Computed values

Compound  Case  Method  Remark  Result
wurtzite ZnS containing 8.33 at.% magnesium relative to total cations  stress-free, one quasi-random Zn44Mg4S48 cell  DFT-PBEsol  not checked against measurements  k_t² 0.4 %
single Ru adatom on Mg-substituted Cu(100) (Mg in 1/4 of the top layer)  -  r2SCAN+rVV10  the added element's arrangement is assumed  dTS(ad–Cu), shortest, lowest-barrier hop 2.30 Å; height above the topmost atom of the clean surface at the saddle point of the lowest-barrier hop 1.52 Å; QTAIM (Bader) charge at the saddle point of the lowest-barrier hop -0.52 e; magnitude of the adatom's Hirshfeld magnetic moment (spin only) at the easiest hop's transition state 2.52 μB
Ti_Si defect 4.2 Å beneath the Si-terminated MnP-type RhSi(011) surface  axes b < a < c  rev-vdW-DF2  this method missed its lab check on pure metals  substitution energy of Ti for Si relative to bulk Ti and bulk Si 1.06 eV
gas-phase reaction TeH(CF3) → Te + CHF3  -  CCSD(T)//PBE0-D3(BJ)  not checked against measurements; spin-orbit coupling is treated only roughly  reaction enthalpy at 298 K 40.3 kJ mol⁻¹
aqueous reaction of water with the SiGe model cluster Ge(OH)2F-SiH3 that breaks the Ge–Si bond  3 further explicit waters, in pure water, associative path  ωB97M-V/SMD//B3LYP-D4  this method missed its lab check  ΔEel(separated reactants → reactant complex) -31.9 kJ mol⁻¹; E_elec rel. to isolated reactants (TS1, Ge-O formation, 2 × H transfer) 14.3 kJ mol⁻¹; electronic energy of the first intermediate (adduct) relative to the separated reactants -5.1 kJ mol⁻¹; electronic energy of the second saddle point (Ge-Si breaking) relative to the separated-reactant asymptote 137.6 kJ mol⁻¹; INT2 electronic energy relative to infinitely separated reactants (bond broken, new substituent on the central atom) 132.3 kJ mol⁻¹; ΔE‡ of TS3 for 2 H transfers, measured from the separated reactants 141.1 kJ mol⁻¹
gaseous Mo(NtBu)Me2  name: (tert-butylimido)dimethylmolybdenum  binary-encounter-Bethe (BEB) theory on Hartree-Fock orbitals with an ωB97M-V threshold  not checked against measurements; Hartree-Fock's electronic state may differ from DFT's  total cross section for ionization by electron impact at 8 eV 0.0376 Å²; total cross section for ionization by electron impact at 10 eV 0.324 Å²; total cross section for ionization by electron impact at 12 eV 1.05 Å²; total cross section for ionization by electron impact at 15 eV 3.07 Å²; total cross section for ionization by electron impact at 20 eV 8.28 Å²; total cross section for ionization by electron impact at 30 eV 15.7 Å²
a-InGaZnO4 (6.9 OH/nm²)  reaction aniline → NHPh* + H* (by N-H scission), 1.16 nm² cell, gas at 10 Pa  transition-state theory on ωB97M-V//r2SCAN+rVV10  r2SCAN+rVV10 missed its lab check on sticking probabilities; one patch of a glass that a learned potential made; the product can fall back, so it assumes a further step that takes 1 s; the slab has a lower form; with estimated vibrations  log10 of the net rate per site in s⁻¹ at 150 °C, ignoring competing reactions 1.5; log10 of the net rate per site in s⁻¹ at 250 °C, ignoring competing reactions -1.3; log10 of the net rate per site in s⁻¹ at 350 °C, ignoring competing reactions -3.3; log10 of the net rate per site in s⁻¹ at 450 °C, ignoring competing reactions -4.8
single Pb adatom on suspended graphene with a 555-777 divacancy (3 pentagons, 3 heptagons)  -  rev-vdW-DF2 on r2SCAN+rVV10 geometries  not checked against measurements  penetration barrier through the sheet from the landing site 8.60 eV
parallel bilayer of H-WTe2 on H-MoTe2 with its upper layer shifted 5/12 of the cell's long diagonal from AbA AbA stacking  sites lettered from the bottom, anions in capitals, strained to a common lattice, AbA BcB is at 1/3  r2SCAN+rVV10  not checked against measurements  stacking energy relative to AbA BcB 9.97 meV per unit cell; perpendicular distance between facing atomic planes of neighbouring layers 3.659 Å; electrostatic potential offset between vacuum plateaus (top minus bottom) 1.2 mV
the gas-phase ligand exchange Rh(Me-amd)(CO)2 + BH3 → RhH(CO)2 + BH2N(C(CH3)(NCH3))(CH3)  Me-amd: N,N'-dimethylacetamidinate  PW6B95-D3(BJ)//ωB97X-D3(BJ)  not checked against measurements  enthalpy of reaction at 298 K -27.1 kJ mol⁻¹
nitrogen–antimony neutral-atom pair in isolation  lowest electronic state found, classical scattering by the repulsive part of the potential, by centre-of-mass energy  scalar-relativistic LDA  not checked against measurements  diffusion cross-section Q⁽¹⁾ at E = 100 eV 2.99 Å²; diffusion cross-section Q⁽¹⁾ at E = 300 eV 1.73 Å²; diffusion cross-section Q⁽¹⁾ at E = 1000 eV 0.840 Å²; diffusion cross-section Q⁽¹⁾ at E = 3000 eV 0.373 Å²
L12 ScPd3  (111) top surface, current along [10-1], single crystal with fully diffuse surfaces  r2SCAN + a Boltzmann size-effect model  not checked against measurements; its bulk resistivity comes from a calculation that missed its lab check  electrical resistivity at T = 295 K for a square cross-section interconnect line with 5 nm width 42.3 μΩ·cm; electrical resistivity at T = 295 K for a square cross-section interconnect line with 10 nm width 27.5 μΩ·cm; electrical resistivity at T = 295 K for a square cross-section interconnect line with 20 nm width 19.5 μΩ·cm
amorphous InGaZnO_x (In/Ga/Zn molar ratio 5/1/6)  O atom (bonded to 1 In, 1 Ga and 2 Zn; 3.44 Å from the defect) at an O vacancy holding two H (charge +2; as one H on metal and a hydroxyl; the missing O was bonded to 3 In; nearest metals In at 2.0 Å, In at 2.3 Å, In at 2.6 Å, In at 2.9 Å and In at 3.3 Å)  DFT-r2SCAN  not checked against measurements; a learned potential made the glass; without the cell's charged background, about 0.2 eV higher per unit of positive charge; with the core hole its sign may differ  ΔEB(O 1s, initial state) with respect to the pristine-film O average 0.65 eV; O 1s binding energy shift in the initial-state approximation, relative to the same atom without the defect 0.27 eV
gaseous SiF2(NHMe)  name: difluoro(methylamido)silicon  ωB97M-V without VV10//ωB97X-D3(BJ)  -  molecular dipole moment 2.93 D
parallel bilayer of BN in Ab Ab stacking  at -1% biaxial strain, sites lettered from the bottom, anions in capitals  rev-vdW-DF2  not checked against measurements; sensitive to the choice of valence shells  energy relative to Ab Bc stacking 25.09 meV per unit cell; perpendicular distance between facing atomic planes of neighbouring layers 3.552 Å
4-atom Pt cluster on bare Ta-terminated θ-TaN(0001)  lowest flat-lying form  DFT-PBEsol  -  shortest intracluster Pt–Pt distance 2.80 Å; shortest bond length to surface Ta 2.52 Å; Σq_Bader over the cluster atoms -3.31 e; sum of the Hirshfeld spin moments of the cluster atoms 0.0 μB; adhesion energy relative to the free cluster frozen in its supported geometry (positive = bound) 24.00 eV